First-principles data

crystal, symmetry, system, method, remark, result
Au₃Ag₃Sn₂, #187, in the Ni₃Ag₃Sn₂ lattice, DFT (r2SCAN), -, density of states within about 0.2 eV of the Fermi level 0.218 states/eV per atom
SnPbGe₃Si₃, #6, -, r2SCAN+SOC, -, density of states within about 0.2 eV of the Fermi level 0.036 states/eV per atom
SrCaAu2, Fm-3m, -, DFT (LDA), -, density of states within about 0.2 eV of the Fermi level 0.639 states/eV per atom; mean Fermi velocity 6.750 10⁵ m/s
hexagonal close-packed lutetium, -, "(112̄0) biaxial strain, ε = +3%", HSE12, -, "density of states within about 0.2 eV of the Fermi level 1.476 states/eV per atom; mean Fermi velocity 3.470 10⁵ m/s; energy relative to the unstrained cell 10.54 meV/atom; mean in-plane stress, positive in tension 2.108 GPa"
MgRh2Si, Fm-3m, -, N12, -, density of states within about 0.2 eV of the Fermi level 0.374 states/eV per atom; mean Fermi velocity 4.225 10⁵ m/s
MgHg3RhNi, C2/m, -, BLYP, -, density of states within about 0.2 eV of the Fermi level 0.448 states/eV per atom
Zr₃In, #47, -, DFT-PBEsol, -, "density of states within about 0.2 eV of the Fermi level 1.161 states/eV per atom; shear modulus (Hill average) 42.63 GPa; Young's modulus (Hill average) 112.1 GPa; Drude plasma energy (mean over directions) 4.206 eV; resistivity times mean free path, ρλ (mean over directions) 10.84 10⁻¹⁶ Ω m²; Poisson's ratio (Hill average) 0.315"
NiAlGa, #38, in the NiZnGa lattice, DFT-PBEsol, -, density of states within about 0.2 eV of the Fermi level 0.375 states/eV per atom
Hf5AlC2, P-6m2, -, DFT-PBEsol, -, density of states within about 0.2 eV of the Fermi level 0.382 states/eV per atom; shear modulus (Hill average) 95.22 GPa; Young's modulus (Hill average) 233.6 GPa; elastic constant C11 282.1 GPa; elastic constant C12 90.03 GPa; elastic constant C13 68.38 GPa
BaNi₃, #166, uniaxial strain ε = +2% along [0001], r2SCAN+rVV10, -, "density of states within about 0.2 eV of the Fermi level 0.818 states/eV per atom; mean Fermi velocity 3.158 10⁵ m/s; energy relative to the unstrained cell 3.032 meV/atom; uniaxial stress, positive in tension 2.522 GPa"
AgCuSn4, P4/mmm, -, r2SCAN+D3(BJ), -, density of states within about 0.2 eV of the Fermi level 0.438 states/eV per atom
YPdGe2, R-3m, -, vdW-DF3-opt1, -, density of states within about 0.2 eV of the Fermi level 0.368 states/eV per atom; mean Fermi velocity 5.602 10⁵ m/s
Sc₂TiGa, #123, -, HSEsol, -, density of states within about 0.2 eV of the Fermi level 0.679 states/eV per atom; mean Fermi velocity 4.252 10⁵ m/s; shear modulus (Hill average) 53.92 GPa; Young's modulus (Hill average) 134.5 GPa; elastic constant C11 155.9 GPa; elastic constant C12 30.04 GPa
Ti₃Co₂Ir₃, #189, -, DFT (r2SCAN), doubtful, density of states within about 0.2 eV of the Fermi level 0.823 states/eV per atom
WNb₃C₃, #160, -, DFT-PBEsol, "doubtful: the average over energy may be far from the value at the Fermi level itself, and can even change the other way", density of states within about 0.2 eV of the Fermi level 0.376 states/eV per atom
delafossite PdCoO₂, -, under 2.5 GPa pressure, DFT (LDA), -, density of states within about 0.2 eV of the Fermi level 0.149 states/eV per atom